Simulation summary

Q: What does RPBE//rev-vdW-DF2 give for CH3CH(CH3)N adsorbed on Al/Ni-terminated NiAl(110) (remark: the same calculation in rev-vdW-DF2 missed its lab check)?
A: The energy of formation from CH₄(g), NH₃(g) and H₂(g) is 2.86 eV.

Task: estimate the HSE06 (relaxed in HSE06) result for F at an interstitial site in amorphous In-Ga-Zn oxide (In:Ga:Zn = 2:1:2 at. ratio) (fluoride site at q = -1, bond lengths F–Zn 2.03 and 2.48 Å, F–In 2.26 Å, EF at the CBM, referenced to ½F₂) (remark: a learned potential made the glass; not checked against measurements; one site in one model).
Answer: charged-state formation energy (q = -1) -2.90 eV

Q: What does r²SCAN+rVV10//rev-vdW-DF2 give for Si(CH3)2(OH) adsorbed on Mo(110) (remark: the same calculation in rev-vdW-DF2 missed its lab check)?
A: The ΔE_form (ref. CH₄(g), SiH₄(g), H₂O(g), H₂(g)) is -2.11 eV.

Task: estimate the DD-PBE0 result for Cl on O's site in amorphous In-Ga-Zn oxide (In:Ga:Zn = 4:2:3) (at an O site originally bonded to In at 2.07 Å, In at 2.10 Å, In at 2.17 Å, Fermi level at the conduction band minimum, against ½Cl2 and ½O2) (remark: a learned potential made the glass; not checked against measurements; one site in one model).
Answer: charged-state formation energy (q = +1) 1.46 eV

Task: estimate the HSE06 (relaxed in HSE06) result for one N atom replacing one O atom in amorphous In-Zn oxide (In:Zn atomic ratio 2:1) (at an O site originally bonded to Zn at 1.87 Å, In at 2.04 Å, Zn at 2.05 Å, Fermi level at the conduction band minimum, against ½N2 and ½O2) (remark: a learned potential made the glass; not checked against measurements, and a related check on crystals missed; one site in one model).
Answer: charged-state formation energy (q = +1) 4.74 eV, charged-state formation energy (q = 0) 4.46 eV and charged-state formation energy (q = -1) 4.35 eV

Q: What does r²SCAN+rVV10//rev-vdW-DF2 give for AlH(CH3CH(CH3)O) adsorbed on Al-terminated Al3Ti(110) (remark: the same calculation in rev-vdW-DF2 missed its lab check)?
A: The E_f (vs. Al(s), CH₄(g), H₂O(g), H₂(g)) is 0.15 eV.

Q: What does HSE06 (relaxed in HSE06) give for one added water molecule (whole or as two hydroxyls) in amorphous InGaZnO4 (at a site beside a void where it rests at charge 0 as two hydroxyls, with O bonded to Zn at 1.92 Å, In at 2.11 Å, Zn at 2.24 Å, and O bonded to Ga at 1.96 Å, Zn at 2.17 Å, Ga at 2.20 Å, Fermi level at the conduction band minimum, against water vapour) (remark: a learned potential made the glass; not checked against measurements, and a related check on crystals missed; without dispersion; one site in one model)?
A: The charged-state formation energy (q = 0) is -0.84 eV.

Q: What does optB88-vdW//rev-vdW-DF2 give for cyclo[CCCH₂CH₂CCH(O)CH₂CH₂]* on Ir(211) (remark: the same calculation in rev-vdW-DF2 missed its lab check)?
A: The energy of formation from H₂O(g), CH₄(g) and H₂(g) is 6.81 eV.

Q: What does DFT (r2SCAN) give for O-vacancy defect near the interface of an amorphous Al₂O₃ film on amorphous InGaZn₄O₇ (z = 0.1 Å into a-Al₂O₃ (z = 0 at interface 1), bonding neighbors: 2 Al, 2 Zn, EF = 0 at the a-InGaZn₄O₇ VBM, O₂ molecules as chemical potential reference) (remark: one site in one model; a nearby site is lower; a lower state of another sort isn't counted; not converged with the cell's size; a lower structure may be missing; not checked against measurements)?
A: The ΔHf (q = +2) is 1.57 eV.

Q: What does HSE06 (relaxed in HSE06) give for one F atom replacing one O atom in amorphous In-Ga oxide (In:Ga atomic ratio 1:5) (O position with first-shell Ga at 1.87, 1.89 Å and In at 2.13 Å in the undefected host, EF at the CB minimum, (1/2)F₂ and (1/2)O₂ as energy references) (remark: a learned potential made the glass; not checked against measurements; one site in one model)?
A: The charged-state formation energy (q = +1) is -0.22 eV and the charged-state formation energy (q = -1) is 0.66 eV.

Q: What does DD-PBE0 give for one Cl atom replacing one O atom in amorphous In-Zn oxide (In:Zn atomic ratio 1:2) (O site, original bond lengths 1.88 Å (Zn), 2.03 Å (In), 2.05 Å (In), Fermi energy at the CBM, relative to ½Cl₂ and ½O₂) (remark: a learned potential made the glass; not checked against measurements; one site in one model; includes a lasting rearrangement of the glass)?
A: The charged-state formation energy (q = +1) is 1.82 eV.

Task: estimate the RPBE//rev-vdW-DF2 result for CH₂C(CH₂)CCH adsorption on Ru/Si-terminated CsCl-type RuSi(110) (remark: the same calculation in rev-vdW-DF2 missed its lab check).
Answer: formation energy (reference species: CH₄(g), H₂(g)) 7.76 eV

Q: What does r²SCAN+rVV10//rev-vdW-DF2 give for Al(CH₃CH(CH₂)CH₃)3F on Al/Rh-terminated RhAl(110) (remark: the same calculation in rev-vdW-DF2 missed its lab check)?
A: The E_f (vs. Al(s), CH₄(g), HF(g), H₂(g)) is 5.19 eV.

Q: What does RPBE//rev-vdW-DF2 give for SiBrI* on Si-terminated HfSi(210) (cell axes b < c < a) (remark: the same calculation in rev-vdW-DF2 missed its lab check)?
A: The ΔE_form (ref. HBr(g), SiH₄(g), HI(g), H₂(g)) is -2.04 eV.

Task: estimate the HSE06 (relaxed in HSE06) result for interstitial O in non-crystalline Ga₂O₃ (peroxide dumbbell when relaxed at charge 0, O–Ga bonds of 1.93/2.05 Å at one end and 1.85/2.02 Å at the other, εF at CBM, vs. ½O₂) (remark: a learned potential made the glass; not checked against measurements, and a related check on crystals missed; one site in one model).
Answer: charged-state formation energy (q = 0) 1.26 eV, charged-state formation energy (q = -1) -0.19 eV and charged-state formation energy (q = -2) -2.41 eV

Q: What does r²SCAN+rVV10//rev-vdW-DF2 give for CH₃CH(CH)OH adsorbed on the Rh(111) surface (remark: the same calculation in rev-vdW-DF2 missed its lab check; some starts fell apart, so it may be short-lived; the slab's lower magnetic state isn't used)?
A: The energy of formation from CH₄(g), H₂O(g) and H₂(g) is 2.23 eV.

Task: estimate the RPBE//rev-vdW-DF2 result for N(CH3)2 adsorbed on Ru(0001) (remark: the same calculation in rev-vdW-DF2 missed its lab check).
Answer: energy of formation from CH₄(g), NH₃(g) and H₂(g) 2.27 eV

Q: What does optB88-vdW//rev-vdW-DF2 give for Mo(CH3NCH2)(N(CH3)2) adsorbed on Si-terminated Mo3Si(110) (remark: the same calculation in rev-vdW-DF2 missed its lab check)?
A: The E_f (vs. Mo(s), CH₄(g), NH₃(g), H₂(g)) is 2.46 eV.

Task: estimate the r²SCAN+rVV10//rev-vdW-DF2 result for Co(CH3C(O)CHC(CH2)O)(acac) adsorbed on Al/Co-terminated CoAl(110) (acac: acetylacetonate) (remark: the same calculation in rev-vdW-DF2 missed its lab check; the program warned about an electronic state; the slab's lower magnetic state isn't used).
Answer: E_f (vs. Co(s), CH₄(g), H₂O(g), H₂(g)) 9.68 eV

Task: estimate the optB88-vdW//rev-vdW-DF2 result for adsorbed COOH on ε-TaN(10-11) (N termination) (remark: the same calculation in rev-vdW-DF2 missed its lab check).
Answer: energy of formation from H₂O(g), CH₄(g) and H₂(g) -0.51 eV

Task: estimate the HSE06 (relaxed in HSE06) result for interstitial N₂ in a-InGaZnO with In:Ga:Zn = 1:2:1 (avg. of sites next to voids, EC − EF = 0, ref. N₂(g)) (remark: a learned potential made the glass; not checked against measurements; without dispersion).
Answer: charged-state formation energy (q = 0) 1.08 eV

Task: estimate the optB88-vdW//rev-vdW-DF2 result for SiCl₂N(CH₃)₂ on the Si-terminated (111) surface of C54-phase TiSi₂ (remark: the same calculation in rev-vdW-DF2 missed its lab check).
Answer: formation energy with gas-phase CH₄, NH₃, SiH₄, HCl and H₂ molecules as reference -1.68 eV

Task: estimate the hybrid DFT (HSE06) result for interstitial H near the interface of SiO2 on Si0.75Ge0.25(110) strained to Si (8.5 Å into the Si0.75Ge0.25 from interface 2, bonded to 2 Si at charge +1, bonded to 1 Si at charge -1, Fermi level at the VBM of Si0.75Ge0.25, against H2 molecules) (remark: one site in one model; not checked against measurements).
Answer: ΔHf (q = +1) 1.09 eV, ΔHf (q = 0) 1.80 eV and ΔHf (q = -1) 2.03 eV

Q: What does DFT (r2SCAN) give for O-vacancy defect near the interface of an amorphous Al₂O₃ film on amorphous In₃GaZn₂O₈ (z = 5.2 Å into a-Al₂O₃ (z = 0 at interface 1), bonding neighbors: 4 Al, EF = 0 at the a-In₃GaZn₂O₈ VBM, O₂ molecules as chemical potential reference) (remark: one site in one model; not checked against measurements)?
A: The ΔHf (q = +1) is 4.54 eV and the ΔHf (q = 0) is 6.89 eV.